Crystal & System & Method & Remark & Result \\
\hline
a free-standing (001) film of 6 cation layers cut from polar orthorhombic (Pca21) Hf0.5Zr0.5O2 & polar axis c, Hf and Zr in alternate planes, at +1.5% biaxial strain, with 1 × (OH⁻ added on the positive face and H⁺ added on the negative face) per 27 Å² cell & r2SCAN+rVV10 & not checked against measurements & film-center polar displacement along the bulk polar direction divided by the bulk polar displacement 115 %; in-plane polar displacement of cations relative to anions at the film centre (magnitude) 0.007 angstrom; mid-film polar displacement δ$_{z}$ (cations relative to anions, z toward the positive face) 0.316 angstrom \\
Pca2_1 HfO$_{2}$ (101) slab in vacuum (12 cation layers) & polar axis c, with 1 × (OH⁻ added on the positive face and H⁺ added on the negative face) per 36 Å² cell & r2SCAN+rVV10 & not checked against measurements & film-center polar displacement along the bulk polar direction divided by the bulk polar displacement 106 %; in-plane polar displacement of cations relative to anions at the film centre (magnitude) 0.207 angstrom; mid-film polar displacement δ$_{z}$ (cations relative to anions, z toward the positive face) 0.223 angstrom \\
Pca2_1 ZrO$_{2}$ (100) slab in vacuum (2 cation layers) & polar axis c, with 2 H2O taken up on each face per 26 Å² cell & r2SCAN+rVV10 & not checked against measurements & film-center polar displacement along the bulk polar direction divided by the bulk polar displacement 99 %; in-plane polar displacement of cations relative to anions at the film centre (magnitude) 0.286 angstrom; mid-film cation–anion polar displacement (out-of-plane magnitude) 0.000 angstrom \\